gas-phase ligand-exchange reaction VCl₄ + SiH₂I₂ → VCl₃I + SiH₂ClI by ωB97X-D3(BJ) -> bond length r(V–Cl) (reactant 1, reacting bond) 2.12 angstrom, first-reactant Mayer bond order for the V–Cl bond that undergoes reaction 1.20, net charge on the V atom in reactant 1 by Hirshfeld partitioning 0.34 e, bond distance d(Si–I) (reactant 2, reacting bond) 2.41 angstrom, second-reactant Mayer bond order for the Si–I bond that undergoes reaction 1.18, silicon partial charge in reactant 2 (Hirshfeld scheme) 0.24 e